K2PtSeS (space group C2/c) | DFT (LDA) | energy of mixing from K2PtSe2 and K2PtS2 in the Immm structure: 7.894 meV/atom